[AM05] FeAgCuO4 [C2/c], Pb substituting for Ag, 1 in 4: density of states within about 0.4 eV of the Fermi level = 0.529 states/eV per atom, spin polarisation near the Fermi level = -32.43 %, net spin moment of the cell = 6.97 μB, largest spin moment on one atom = 1.843 μB
[HLE17] Mn5Al8 [R3m]: density of states within about 0.4 eV of the Fermi level = 0.512 states/eV per atom, spin polarisation near the Fermi level = -34.63 %, largest spin moment on one atom = 3.075 μB
[r2SCAN meta-GGA] Sr₅Ga₂Al₃Sn [#187]: density of states within about 0.4 eV of the Fermi level = 0.328 states/eV per atom
[DFT (PBEsol)] Sc₂HfS₄ [#65], neutral H at an interstitial site (Hᵢ), 28-atom simulation cell: density of states within about 0.4 eV of the Fermi level = 0.370 states/eV per atom
[DFT (PBEsol)] InBiO₂ [#166] (remark: doubtful): density of states within about 0.4 eV of the Fermi level = 0.201 states/eV per atom
[DFT (PBEsol)] Zr₃Pt₄Si₄ [#12], Bi-for-Si substitution (BiSi) (next to 6 Pt and 3 Zr), on 1 of 12 sublattice sites (remark: doubtful: it relaxed to a cell whose proportions differ from the given one's by over 8%): density of states within about 0.4 eV of the Fermi level = 0.390 states/eV per atom
[r2SCAN meta-GGA] Ti3VC2N2 [Cm], neutral N vacancy (next to 5 Ti and 1 V), 32-atom cell: density of states within about 0.4 eV of the Fermi level = 0.406 states/eV per atom
[r2SCAN meta-GGA] ordered CaIn₀.₅Ga₀.₅P [#99]: density of states within about 0.4 eV of the Fermi level = 0.254 states/eV per atom
[r2SCAN-L] A15 trichromium silicide, Ir-for-Cr substitution (IrCr), on 1 of 24 sublattice sites: density of states within about 0.4 eV of the Fermi level = 0.762 states/eV per atom
[r2SCAN+SOC] CaLaPd₂As₂ [#164], neutral Ca vacancy (VCa), 24-atom simulation cell: density of states within about 0.4 eV of the Fermi level = 0.474 states/eV per atom
[HSE12s] CaTaAs₂ [#166], Sr-for-Ca substitution (SrCa), on 1 of 7 sublattice sites: density of states within about 0.4 eV of the Fermi level = 0.350 states/eV per atom
[DFT (PBEsol)] MnFe₉CoPt [#99], Al-for-Fe substitution (AlFe) (site 2 of 6), on 1 of 18 sublattice sites: density of states within about 0.4 eV of the Fermi level = 1.051 states/eV per atom, spin polarisation near the Fermi level = -5.25 %, largest spin moment on one atom = 2.579 μB